DFT results

At the r2SCAN meta-GGA level, TcNi2B2 (C2/m) shows a formation energy from the elements of -0.29 eV atom⁻¹. At the r2SCAN meta-GGA level, InRuO4 (P21/c) shows a formation energy from the elements of -1.38 eV atom⁻¹. At the r²SCAN+U level, triclinic CuNi₂CrO₆ (P1, no. 1) shows a formation energy from the elements of -1.31 eV atom⁻¹. According to r²SCAN+rVV10, trigonal ZrSnW₂N₆ (P3̄, no. 147) has a formation energy from the elements of -0.64 eV atom⁻¹. According to r2SCAN meta-GGA, trigonal Hf₂Zr₂Mn₆InGa (P3̄m1, no. 164) has a formation energy from the elements of -0.24 eV atom⁻¹. At the r2SCAN meta-GGA level, cubic CoPdZn₂ (Fm3̄m, no. 225) shows a formation energy from the elements of -0.25 eV atom⁻¹. According to r²SCAN+U, IrV2O6 (P42/mnm) has a formation energy from the elements of -1.96 eV atom⁻¹. According to r2SCAN meta-GGA, monoclinic Pt₉Si (C2/m, no. 12) has a formation energy from the elements of -0.24 eV atom⁻¹. At the r²SCAN+rVV10 level, orthorhombic H₆B₈O₁₅ (Aem2, no. 39) shows a formation energy from the elements of -2.10 eV atom⁻¹. According to r2SCAN meta-GGA, orthorhombic Fe₅OsAl₂ (Immm, no. 71) has a formation energy from the elements of -0.17 eV atom⁻¹. At the r2SCAN meta-GGA level, rhombohedral LiMnP (R3̄m, no. 166) shows a formation energy from the elements of -0.74 eV atom⁻¹. According to r²SCAN+U, orthorhombic ZrVO₃ (Pnma, no. 62) has a formation energy from the elements of -3.07 eV atom⁻¹. At the r2SCAN meta-GGA level, monoclinic Sr₂Lu₂O₅ (P2/c, no. 13) shows a formation energy from the elements of -3.37 eV atom⁻¹. At the r2SCAN meta-GGA level, tetragonal CaFeIn (I4/mmm, no. 139) shows a formation energy from the elements of -0.34 eV atom⁻¹. At the r2SCAN meta-GGA level, trigonal Li₂Ti₃Sb₂Te₂ (P3̄m1, no. 164) shows a formation energy from the elements of -0.73 eV atom⁻¹. According to r²SCAN+rVV10, triclinic Ga₂TaTe₅ (P1̄, no. 2) has a formation energy from the elements of -0.35 eV atom⁻¹. According to r²SCAN+rVV10, monoclinic RuSbTe₄ (P2₁/m, no. 11) has a formation energy from the elements of -0.19 eV atom⁻¹. At the r2SCAN meta-GGA level, BaPd5Bi3 (Cmcm) shows a formation energy from the elements of -0.46 eV atom⁻¹. According to r2SCAN meta-GGA, orthorhombic BaYO(BO₃) (Pnma, no. 62) has a formation energy from the elements of -3.29 eV atom⁻¹. According to r²SCAN+rVV10, monoclinic InVTe₃ (P2₁/m, no. 11) has a formation energy from the elements of -0.48 eV atom⁻¹. At the r2SCAN meta-GGA level, triclinic Ag₄RuO₅ (P1̄, no. 2) (NSP calculation) shows a formation energy from the elements of -0.44 eV atom⁻¹. At the r2SCAN meta-GGA level, monoclinic Cu₂HfO₅ (P2₁, no. 4) shows a formation energy from the elements of -1.68 eV atom⁻¹. According to r²SCAN+rVV10, monoclinic Cu₂VS₂ (C2/m, no. 12) has a formation energy from the elements of -0.66 eV atom⁻¹. According to r²SCAN+U, triclinic Zn₃VO₅ (P1̄, no. 2) has a formation energy from the elements of -1.88 eV atom⁻¹. At the r2SCAN meta-GGA level, rhombohedral Sr₄CuO₅ (R3̄m, no. 166) shows a formation energy from the elements of -2.42 eV atom⁻¹. At the r2SCAN meta-GGA level, orthorhombic Nd₂EuVSe₆ (Pnnm, no. 58) shows a formation energy from the elements of -1.81 eV atom⁻¹. According to r²SCAN+rVV10, Y2Rh3AuHg2 (Pmmm) has a formation energy from the elements of -0.61 eV atom⁻¹. According to r2SCAN meta-GGA, tetragonal SrMgMn₂O₃Te (I4mm, no. 107) has a formation energy from the elements of -2.08 eV atom⁻¹. At the r²SCAN+U level, triclinic BaNi₂TiO₆ (P1, no. 1) shows a formation energy from the elements of -2.13 eV atom⁻¹. According to r2SCAN meta-GGA, tetragonal VZn₃ (P4/mmm, no. 123) has a formation energy from the elements of -0.11 eV atom⁻¹. According to r2SCAN meta-GGA, triclinic SrMo₂SnAs₆ (P1̄, no. 2) has a formation energy from the elements of -0.35 eV atom⁻¹. At the r2SCAN meta-GGA level, tetragonal SrMg₃In (P4/nmm, no. 129) shows a formation energy from the elements of -0.26 eV atom⁻¹.